DFT (PBEsol) gives ZnCd3S2Te2 [Pm] (remark: doubtful: the gap is so narrow that the bands may be crossed or inverted) a calculated band gap of 0.1 eV. r2SCAN meta-GGA predicts that a two-dimensional (2D) nanosheet of ordered InTe0.5Se0.5 has a calculated band gap of 1.6 eV. HSE03 gives AlInGa2As4 [P-4m2] (1 + 1 superlattice) a calculated band gap of 1.1 eV. DFT (PBEsol) predicts that B1 CrN (remark: not the ground state) has a calculated band gap of 0.0 eV. HSE06@PBE gives a two-dimensional (2D) nanosheet of Bi2Te3 (parallel-stacked bilayer with Te directly above non-interfacial Te) a calculated band gap of 0.8 eV. HSE06@PBE predicts that ordered Cs0.5Rb0.5O [Pmmn] (3/3 SL) has a calculated band gap of 3.5 eV. r2SCAN meta-GGA predicts that Al2GaInO6 [Cm] (1/1 SL) has a calculated band gap of 3.4 eV. HSEsol gives a sheet of SnSSe (two layers, turned 180°, Se over Se) a calculated band gap of 1.4 eV. HSE06@PBE gives CsKSn2I6 [P4/mmm] (2 + 2 superlattice) a calculated band gap of 0.9 eV. PBE0@PBE predicts that ordered Sn0.5Ge0.5S [Cmc21] has a calculated band gap of 1.6 eV. r2SCAN meta-GGA gives ZrWSn2Se4S4 [C2/m] (1 + 1 superlattice) a calculated band gap of 0.0 eV. DFT (PBEsol) gives RuZrPbSnO6 [R3m] (1/1 SL) a calculated band gap of 0.0 eV. PBE+D3(BJ) gives a two-dimensional (2D) nanosheet of BiSbSe2Te (bilayer, 180° twist, Se on top of Te) a calculated band gap of 0.6 eV. DFT-LDA predicts that a two-dimensional (2D) nanosheet of ordered GaSe0.5S0.5 (two monolayers in the same orientation, sulfur above gallium) has a calculated band gap of 1.5 eV. DFT (PBE) gives TiPtSi [F-43m] a calculated band gap of 0.9 eV. vdW-DF-cx predicts that gamma AlTi (1/1 SL) has a calculated band gap of 0.0 eV. In experiments on AlTi (phase not stated), the band gap is 0 eV (metallic, no gap). DFT (PBE) gives AlFe2V [Fm-3m] a calculated band gap of 0.0 eV. HSE06 hybrid DFT gives a two-dimensional (2D) nanosheet of FeBr2 (parallel-stacked bilayer with Br directly above non-interfacial Br) (remark: doubtful: the run may have ended in a false, metastable or unconverged electronic or spin state) a calculated band gap of 0.0 eV. DFT (PBE) gives ordered W0.5Mo0.5Ru3 [P-6m2] a calculated band gap of 0.0 eV. DFT-LDA gives ordered Cd0.5Zn0.5S [P3m1] a calculated band gap of 1.2 eV. MS2 predicts that ZnMgCd2As2I2 [Pm] (1/1 SL) (remark: doubtful: so small a gap may close between the k-points) has a calculated band gap of 0.1 eV. LDA (VWN) predicts that PdNiPt2Ge4 [Pm] (1/1 SL) has a calculated band gap of 0.0 eV. revPBE predicts that Si6GeCSn4 [Pm] (1/1 SL) has a calculated band gap of 0.0 eV. HSEsol gives a two-dimensional (2D) nanosheet of SnS2 a calculated band gap of 2.3 eV.